| formula | space group | theory | remark | result | experiment |
|---|---|---|---|---|---|
| AgAsF7 | Imma | r2SCAN | - | mean spins with what they induce (Ag) 1 μB | - |
| B4BaLa3O12 | R32 | r2SCAN | - | mean Bader basin volume (Ba) 25.1 Å³; mean Bader basin volume (La) 19.6 Å³; mean Bader basin volume (B) 1.7 Å³; mean Bader basin volume (O) 17.6 Å³ | - |
| HfP2S8 | C2/m | r2SCAN+rVV10 | - | volume 24 Å³ per atom | - |
| ZnFe2(SO4)4·14H2O | P-1 | r2SCAN+U+rVV10 shifted to the HSE06 gap | - | refractive index at long wavelengths 1.58; electronic permittivity 2.49; refractive index at 589 nm 1.60; birefringence at long wavelengths 0.045; birefringence at 589 nm 0.053; Abbe number 36 | refractive index 1.568 (lishizhenite, at 589 nm, middle principal value) |
| LaTi2Zn9 | R-3m | r2SCAN | metallic, and in good metals electrons carry most of the heat | bulk over shear modulus 1.57; longitudinal sound speed 5.05 km/s; transverse sound speed 2.96 km/s; mean sound speed 3.28 km/s; Debye temperature 386 K; minimum lattice thermal conductivity 0.95 W/(m K) | - |
| EuGdCuO4 | I4mm | r2SCAN | - | electron mass (in the ab plane) 0.58 m_e | - |
| P5Re2 | P-1 | r2SCAN | - | hole mass (at 28° from [11−1]) 0.64 m_e; hole mass (at 20° from [011]) 0.90 m_e; hole mass (at 16° from [1−11]) 1.5 m_e | - |
| Co2Li5MnO8 | P1 | r2SCAN+U | - | distance to the next valence band of its spin 0.00 eV | - |